ωB97M-V//r2SCAN+rVV10 gives the reaction Br* + H* → HBr(g) (recombinative desorption) at the two atoms of one dimer (Si-Br and Ge-H) on otherwise H-covered Si(001) with a (2×1) reconstruction (2.36 nm² simulation cell) (remark: r2SCAN+rVV10 missed its lab check on barriers; no saddle was found) an activation barrier of 2.88 eV.
rev-vdW-DF2//r2SCAN+rVV10 gives the reaction Si-H* + Si2Cl6 → Si-Si(SiCl3)Cl2* + HCl (ligand exchange on a hydrogen-ended surface; SiCl3 = trichlorosilyl) on silicon (111) surface with one Si–H bond per top-layer atom (computational cell spanning 1.15 nm^2) (remark: not checked against measurements) an activation barrier (from the adsorbed state) of 2.20 eV, a transition-state energy (relative to the separated reactants) of 1.83 eV, a reverse barrier (from the adsorbed products) of 1.66 eV and an overall barrier (largest rise from any state to a later one, desorption included) of 2.20 eV.